formula	space group	theory	ΔEf [eV/atom]
TaW2Mo2N5	P-6m2	DFT (r2SCAN)	-0.5